Simulation summary

FrLiZnPo2 (I-4m2), (100) surface, 4.6 Å film by SG4 (remark: doubtful: it includes the strain energy of another functional's geometry) → γ_surf 0.2 J/m2
InLa₅Se₄ (I4/m), (110) surface plane, film thickness 13.7 Å by AM05 (remark: doubtful: it includes the strain energy of another functional's geometry) → γ_surf 0.8 J/m2